Simulation summary

Calculations on P substituting for N (site 4 of 4) in Nb5WC2N4 (P3m1) (1 in 16) with PET-OMAD-S (machine-learned potential) yield a substitution energy of 2.84 eV.
Calculations on Pt-site Mn (MnPt) in PtPdCuSn (I-4m2) (1 of 8 replaced) with GGA-PBEsol yield a substitution energy of 1.08 eV.
With HSE, we obtain for Nb-site Y (YNb) in A15 Nb3Al (Pm-3n) (1 of 24 replaced) a substitution energy of 0.91 eV.
Calculations on vanadium-site W (W(V)) in Ti2VMoC4 (R3m) (1 of 4 replaced) with GGA-PBEsol yield a substitution energy of 0.78 eV.
Calculations on Se substituting for Sb in LaYSbBi (R3m) (1 in 7) with WC (remark: doubtful: it includes the strain energy of another functional's geometry) yield a substitution energy of -1.69 eV.
With PET-OMat-S (machine-learned potential), we obtain for Ag-site Ca (CaAg) (site 4 of 4) in Ag4HgGe2S7 (Cc) (1 of 8 replaced) a substitution energy of -3.06 eV.
With r²SCAN+rVV10, we obtain for Zn substituting for Ni (next to 4 Co, 4 Fe and 4 Ni) in MnFeCo2Ni4 (P4mm) (1 in 16) (remark: doubtful: it includes the strain energy of another functional's geometry) a substitution energy of 0.06 eV.
With r²SCAN+D3(BJ)-ATM, we obtain for Na-site Li (LiNa) in double perovskite NaLa2RuO6 (1 of 4 replaced) (remark: not the ground state) a substitution energy of -0.50 eV.
With GGA-PBEsol, we obtain for Ge-site Bi (BiGe) in Pt2Ge (I4/mmm) (1 of 8 replaced) a substitution energy of 1.83 eV.
With GGA-PBEsol, we obtain for Ir-site Na (NaIr) in NbIr (P4/mmm) (1 of 16 replaced) a substitution energy of 3.61 eV.
With GGA-PBEsol, we obtain for Pd-site Li (LiPd) (site 2 of 3) in Zr3Pd4 (R-3) (1 of 16 replaced) a substitution energy of 1.17 eV.
With r²SCAN+SOC, we obtain for Sb-site Sn (SnSb) (site 3 of 3) in Sr2Pd3CuSb4 (P-4m2) (1 of 16 replaced) (remark: doubtful: it includes the strain energy of another functional's geometry) a substitution energy of 0.47 eV.